DFT results

CoCu5Sn6 (R-3) was studied in LDA (remark: doubtful: it includes the strain energy of another functional's geometry), where its formation enthalpy equals 0.00 eV per atom.
Neutral niobium on the tantalum site (next to 6 Nb and 2 Ta) in Ta3Nb13 (Amm2) (32-site supercell) was studied in HSE06, where its density of states within about 0.4 eV of the Fermi energy equals 1.155 states/eV per atom.
NaAgCd2In2S6 (Pm) was studied in LDA, where its calculated band gap equals 0.16 eV.
Within r2SCAN, neutral calcium on the yttrium site in CaYAgCu (F-43m) (32-site supercell) is found to have a density of states within about 0.4 eV of the Fermi energy of 0.666 states/eV per atom.
Within rev-vdW-DF2, Ga substituting for Si in Pt2Co2SiGe (P4mm) (1 in 4) (remark: doubtful: it includes the strain energy of another functional's geometry) is found to have a substitution energy of 1.14 eV.
LiHfPtAl (F-43m) was studied in HSE06, where its calculated largest gap near E_F equals 1.858 eV and its calculated energy gap between occupied and unoccupied states equals 1.858 eV.
A neutral Si vacancy in Sc4Si3 (I-43d) (28-atom cell, Si-rich) was studied in rev-vdW-DF2 (remark: doubtful: it includes the strain energy of another functional's geometry), where its defect formation enthalpy ΔH_f equals 2.65 eV.
Within SCAN, In2TeS4 (I4/m) (remark: doubtful: it includes the strain energy of another functional's geometry) is found to have a formation enthalpy of -0.50 eV per atom.
Fe5Co2Ni (Pm) was studied in HSE06, where its density of states within about 0.4 eV of the Fermi energy equals 0.352 states/eV per atom, its spin polarization near E_F equals -37.29 % and its largest local magnetic moment (spin contribution) equals 3.110 Bohr magnetons.
LaRuFeSi2 (I-4m2) was studied in PBEsol+SOC, where its calculated band gap equals 0.00 eV.
A film, in (100) orientation, of Ba3Al2GeSi (approximately 11 Å thick, indexed in the unit cell of the ordered structure) was studied in PBEsol, where its WF equals 2.99 eV.
Within optPBE-vdW, Ag2MnF6 (C2/m) (remark: doubtful: it includes the strain energy of another functional's geometry) is found to have a formation enthalpy of -1.94 eV per atom.